- In₃GaScAlN₆ (Cm, No. 8): rSCAN (remark: doubtful: it includes the strain energy of another functional's geometry) energy of mixing ΔE_mix (reference states: In₃GaAl₂N₆ and In₃GaSc₂N₆, both in space group Cm) 15.15 meV/atom